cubic Pd2ZnAl [No. 225], spin-orbit: if heavy by r2SCAN meta-GGA → ρph(300 K) along the best-conducting direction (r2SCAN, SOC-corrected where applicable) 7.20 μΩ-cm, r2SCAN electrical resistivity anisotropy ratio (max/min, including any SOC correction) 1.00, Ziman resistivity ρe-ph at T = 77 K (r²SCAN plus SOC correction, if any) 1.40 μΩ-cm, (1/ρ)(dρ/dT) of the phonon-limited resistivity at 300 K in r2SCAN with any SOC correction 0.351 % per K, r2SCAN Drude scattering time τ of electrons at 300 K, including any SOC correction 9.8 fs, bare plasma frequency from the r2SCAN functional, after any correction for spin-orbit effects 8.34 eV
trigonal Rb3Au3Zn4 [No. 164], spin-orbit: if heavy by the Boltzmann equation for a metal (on r²SCAN's electron-phonon coupling, with PBEsol's spin-orbit correction) → ρph(300 K) along the best-conducting direction (r2SCAN, SOC-corrected where applicable) 18.94 μΩ-cm, r2SCAN electrical resistivity anisotropy ratio (max/min, including any SOC correction) 118.28, r2SCAN Drude scattering time τ of electrons at 300 K, including any SOC correction 9.3 fs, ρ(300 K) for 8 nm × 8 nm wire (r2SCAN, SOC-corrected where applicable) 30.6 μΩ-cm
hexagonal LiTiB4 [No. 191], spin-orbit: if heavy by r2SCAN meta-GGA → ρph(300 K) along the best-conducting direction (r2SCAN, SOC-corrected where applicable) 10.58 μΩ-cm, r2SCAN electrical resistivity anisotropy ratio (max/min, including any SOC correction) 3.14, Ziman resistivity ρe-ph at T = 77 K (r²SCAN plus SOC correction, if any) 0.53 μΩ-cm, phonon-limited TCR at 300 K 0.534 % per K, r2SCAN Drude scattering time τ of electrons at 300 K, including any SOC correction 16.6 fs, bare plasma frequency from the r2SCAN functional, after any correction for spin-orbit effects 4.64 eV
Ca2MgPd3 [R-3m], spin-orbit: if heavy by r2SCAN meta-GGA → ρph(300 K) along the best-conducting direction (r2SCAN, SOC-corrected where applicable) 6.36 μΩ-cm, r2SCAN electrical resistivity anisotropy ratio (max/min, including any SOC correction) 1.65, Ziman resistivity ρe-ph at T = 77 K (r²SCAN plus SOC correction, if any) 1.62 μΩ-cm, (1/ρ)(dρ/dT) of the phonon-limited resistivity at 300 K in r2SCAN with any SOC correction 0.353 % per K, electron mean free time in the Drude model at 300 K 26.4 fs, intraband plasma energy at the r2SCAN level 4.64 eV
orthorhombic niobium subnitride [No. 60], spin-orbit: if heavy by r2SCAN meta-GGA → ρph(300 K) along the best-conducting direction (r2SCAN, SOC-corrected where applicable) 23.47 μΩ-cm, r2SCAN electrical resistivity anisotropy ratio (max/min, including any SOC correction) 2.09, phonon contribution to the electrical resistivity at 77 K (Ziman formula) 4.19 μΩ-cm, (1/ρ)(dρ/dT) of the phonon-limited resistivity at 300 K in r2SCAN with any SOC correction 0.396 % per K, r2SCAN Drude scattering time τ of electrons at 300 K, including any SOC correction 9.2 fs, bare plasma frequency from the r2SCAN functional, after any correction for spin-orbit effects 3.86 eV
hexagonal cobalt monogermanide [No. 189], spin-orbit: if heavy by r2SCAN meta-GGA → ρph(300 K) along the best-conducting direction (r2SCAN, SOC-corrected where applicable) 2.33 μΩ-cm, r2SCAN electrical resistivity anisotropy ratio (max/min, including any SOC correction) 23.16, Ziman resistivity ρe-ph at T = 77 K (r²SCAN plus SOC correction, if any) 0.90 μΩ-cm, (1/ρ)(dρ/dT) of the phonon-limited resistivity at 300 K in r2SCAN with any SOC correction 0.371 % per K, r2SCAN Drude scattering time τ of electrons at 300 K, including any SOC correction 30.2 fs, bare plasma frequency from the r2SCAN functional, after any correction for spin-orbit effects 5.01 eV
Li2NiSi [P42/mmc], spin-orbit: if heavy by r2SCAN meta-GGA → ρph(300 K) along the best-conducting direction (r2SCAN, SOC-corrected where applicable) 11.71 μΩ-cm, r2SCAN electrical resistivity anisotropy ratio (max/min, including any SOC correction) 1.06, Ziman resistivity ρe-ph at T = 77 K (r²SCAN plus SOC correction, if any) 1.24 μΩ-cm, (1/ρ)(dρ/dT) of the phonon-limited resistivity at 300 K in r2SCAN with any SOC correction 0.407 % per K, r2SCAN Drude scattering time τ of electrons at 300 K, including any SOC correction 19.8 fs, bare plasma frequency from the r2SCAN functional, after any correction for spin-orbit effects 4.51 eV
orthorhombic Mo3NiB3 [No. 63], spin-orbit: if heavy by r2SCAN meta-GGA → ρph(300 K) along the best-conducting direction (r2SCAN, SOC-corrected where applicable) 20.69 μΩ-cm, r2SCAN electrical resistivity anisotropy ratio (max/min, including any SOC correction) 1.42, Ziman resistivity ρe-ph at T = 77 K (r²SCAN plus SOC correction, if any) 1.83 μΩ-cm, (1/ρ)(dρ/dT) of the phonon-limited resistivity at 300 K in r2SCAN with any SOC correction 0.433 % per K, electron mean free time in the Drude model at 300 K 13.9 fs, intraband plasma energy at the r2SCAN level 3.86 eV
D03 Cu3Al by r2SCAN meta-GGA → ρph(300 K) along the best-conducting direction (r2SCAN, SOC-corrected where applicable) 4.42 μΩ-cm
Ti2BeB3 [P6/mmm], spin-orbit: if heavy by r2SCAN meta-GGA → ρph(300 K) along the best-conducting direction (r2SCAN, SOC-corrected where applicable) 8.94 μΩ-cm, r2SCAN electrical resistivity anisotropy ratio (max/min, including any SOC correction) 1.53, Ziman resistivity ρe-ph at T = 77 K (r²SCAN plus SOC correction, if any) 0.35 μΩ-cm, phonon-limited TCR at 300 K 0.522 % per K, r2SCAN Drude scattering time τ of electrons at 300 K, including any SOC correction 24.0 fs, bare plasma frequency from the r2SCAN functional, after any correction for spin-orbit effects 4.49 eV
tetragonal Sc2TcCu [No. 123] by r2SCAN meta-GGA → ρph(300 K) along the best-conducting direction (r2SCAN, SOC-corrected where applicable) 10.75 μΩ-cm
tetragonal MgRhIn [No. 131], spin-orbit: if heavy by r2SCAN meta-GGA → ρph(300 K) along the best-conducting direction (r2SCAN, SOC-corrected where applicable) 4.55 μΩ-cm, r2SCAN electrical resistivity anisotropy ratio (max/min, including any SOC correction) 2.78, Ziman resistivity ρe-ph at T = 77 K (r²SCAN plus SOC correction, if any) 0.97 μΩ-cm, (1/ρ)(dρ/dT) of the phonon-limited resistivity at 300 K in r2SCAN with any SOC correction 0.359 % per K, electron mean free time in the Drude model at 300 K 23.1 fs, intraband plasma energy at the r2SCAN level 6.05 eV
tetragonal Li4Zn3Al [No. 115] by r2SCAN meta-GGA → ρph(300 K) along the best-conducting direction (r2SCAN, SOC-corrected where applicable) 7.63 μΩ-cm
orthorhombic Ti3BeB5 [No. 38], spin-orbit: if heavy by r2SCAN meta-GGA → ρph(300 K) along the best-conducting direction (r2SCAN, SOC-corrected where applicable) 8.17 μΩ-cm, r2SCAN electrical resistivity anisotropy ratio (max/min, including any SOC correction) 1.35, Ziman resistivity ρe-ph at T = 77 K (r²SCAN plus SOC correction, if any) 0.28 μΩ-cm, phonon-limited TCR at 300 K 0.530 % per K, r2SCAN Drude scattering time τ of electrons at 300 K, including any SOC correction 26.4 fs, bare plasma frequency from the r2SCAN functional, after any correction for spin-orbit effects 4.49 eV
ScTiRuRh [F-43m], spin-orbit: if heavy by r2SCAN meta-GGA → ρph(300 K) along the best-conducting direction (r2SCAN, SOC-corrected where applicable) 19.20 μΩ-cm, r2SCAN electrical resistivity anisotropy ratio (max/min, including any SOC correction) 1.00, Ziman resistivity ρe-ph at T = 77 K (r²SCAN plus SOC correction, if any) 2.48 μΩ-cm, (1/ρ)(dρ/dT) of the phonon-limited resistivity at 300 K in r2SCAN with any SOC correction 0.373 % per K, r2SCAN Drude scattering time τ of electrons at 300 K, including any SOC correction 41.7 fs, bare plasma frequency from the r2SCAN functional, after any correction for spin-orbit effects 2.47 eV
WC-type VN [P-6m2], spin-orbit: if heavy by r2SCAN meta-GGA → ρph(300 K) along the best-conducting direction (r2SCAN, SOC-corrected where applicable) 19.39 μΩ-cm, r2SCAN electrical resistivity anisotropy ratio (max/min, including any SOC correction) 1.10, Ziman resistivity ρe-ph at T = 77 K (r²SCAN plus SOC correction, if any) 0.64 μΩ-cm, phonon-limited TCR at 300 K 0.578 % per K, r2SCAN Drude scattering time τ of electrons at 300 K, including any SOC correction 94.9 fs, bare plasma frequency from the r2SCAN functional, after any correction for spin-orbit effects 1.61 eV
cubic CoGaAs [No. 216], spin-orbit: if heavy by r2SCAN meta-GGA → ρph(300 K) along the best-conducting direction (r2SCAN, SOC-corrected where applicable) 26.88 μΩ-cm, r2SCAN electrical resistivity anisotropy ratio (max/min, including any SOC correction) 1.00, Ziman resistivity ρe-ph at T = 77 K (r²SCAN plus SOC correction, if any) 4.61 μΩ-cm, (1/ρ)(dρ/dT) of the phonon-limited resistivity at 300 K in r2SCAN with any SOC correction 0.357 % per K, r2SCAN Drude scattering time τ of electrons at 300 K, including any SOC correction 7.0 fs, bare plasma frequency from the r2SCAN functional, after any correction for spin-orbit effects 5.10 eV
tetragonal Zr2Al5Si [No. 115], spin-orbit: if heavy by r2SCAN meta-GGA → ρph(300 K) along the best-conducting direction (r2SCAN, SOC-corrected where applicable) 12.99 μΩ-cm, r2SCAN electrical resistivity anisotropy ratio (max/min, including any SOC correction) 1.76, Ziman resistivity ρe-ph at T = 77 K (r²SCAN plus SOC correction, if any) 1.38 μΩ-cm, (1/ρ)(dρ/dT) of the phonon-limited resistivity at 300 K in r2SCAN with any SOC correction 0.402 % per K, r2SCAN Drude scattering time τ of electrons at 300 K, including any SOC correction 27.2 fs, intraband plasma energy at the r2SCAN level 3.44 eV
Mg2Cu3Zn [P63/mmc] by r2SCAN meta-GGA → ρph(300 K) along the best-conducting direction (r2SCAN, SOC-corrected where applicable) 7.03 μΩ-cm
ScZrAl6 [Fm-3m], spin-orbit: if heavy by r2SCAN meta-GGA → ρph(300 K) along the best-conducting direction (r2SCAN, SOC-corrected where applicable) 10.87 μΩ-cm, r2SCAN electrical resistivity anisotropy ratio (max/min, including any SOC correction) 1.00, Ziman resistivity ρe-ph at T = 77 K (r²SCAN plus SOC correction, if any) 0.97 μΩ-cm, (1/ρ)(dρ/dT) of the phonon-limited resistivity at 300 K in r2SCAN with any SOC correction 0.399 % per K, r2SCAN Drude scattering time τ of electrons at 300 K, including any SOC correction 16.3 fs, bare plasma frequency from the r2SCAN functional, after any correction for spin-orbit effects 5.26 eV
orthorhombic CoNi2Si6 [No. 71], spin-orbit: if heavy by r2SCAN meta-GGA → ρph(300 K) along the best-conducting direction (r2SCAN, SOC-corrected where applicable) 5.82 μΩ-cm, r2SCAN electrical resistivity anisotropy ratio (max/min, including any SOC correction) 1.02, Ziman resistivity ρe-ph at T = 77 K (r²SCAN plus SOC correction, if any) 0.49 μΩ-cm, (1/ρ)(dρ/dT) of the phonon-limited resistivity at 300 K in r2SCAN with any SOC correction 0.427 % per K, electron mean free time in the Drude model at 300 K 29.3 fs, intraband plasma energy at the r2SCAN level 5.32 eV
monoclinic Mg3Ti4N7 [No. 12], spin-orbit: if heavy by r2SCAN meta-GGA → ρph(300 K) along the best-conducting direction (r2SCAN, SOC-corrected where applicable) 41.05 μΩ-cm, r2SCAN electrical resistivity anisotropy ratio (max/min, including any SOC correction) 1.83, Ziman resistivity ρe-ph at T = 77 K (r²SCAN plus SOC correction, if any) 4.06 μΩ-cm, phonon-limited TCR at 300 K 0.452 % per K, r2SCAN Drude scattering time τ of electrons at 300 K, including any SOC correction 9.8 fs, bare plasma frequency from the r2SCAN functional, after any correction for spin-orbit effects 3.09 eV
rhombohedral Y3C12P2 [No. 166], spin-orbit: if heavy by r2SCAN meta-GGA → ρph(300 K) along the best-conducting direction (r2SCAN, SOC-corrected where applicable) 12.11 μΩ-cm, r2SCAN electrical resistivity anisotropy ratio (max/min, including any SOC correction) 2.60, Ziman resistivity ρe-ph at T = 77 K (r²SCAN plus SOC correction, if any) 1.83 μΩ-cm, (1/ρ)(dρ/dT) of the phonon-limited resistivity at 300 K in r2SCAN with any SOC correction 0.447 % per K, r2SCAN Drude scattering time τ of electrons at 300 K, including any SOC correction 20.1 fs, bare plasma frequency from the r2SCAN functional, after any correction for spin-orbit effects 4.00 eV
rhombohedral Al2B3 [No. 166] by r2SCAN meta-GGA → ρph(300 K) along the best-conducting direction (r2SCAN, SOC-corrected where applicable) 5.76 μΩ-cm